diamond-cubic germanium, arsenic–vacancy defect pair (As_Ge–Va_Ge), at the measured lattice, charge -1, atom: Ge with 3 Ge at 2.45 to 2.46 Å and 1 As at 2.48 Å, 2.5 Å from the defect / r²SCAN (remark: the ground state's spin is unsure) / ground-state q_Bader(Ge): 0.09 e / change in Ge Bader charge relative to the perfect crystal: 0.09 e
bare Si0.5Ge0.5(100) in the p(2×2) buckled-dimer reconstruction, surface Ge atom (bonded to 3 Si, and to Al of the adsorbate; 0.3 Å below the adsorbate-free surface's top heavy atom) beside reacted AlMe2(OiPr) (split into C4H10AlO (on Ge and Si) and CH3 (on Si)), at a coverage of 0.82/nm² / r2SCAN on r2SCAN+rVV10 geometries (remark: one random arrangement of the alloy; other products may be lower) / Bader atomic charge q(Ge) in the electronic ground state: -0.82 e / final-state Bader charge of Ge, including the core-hole charge: -1.23 e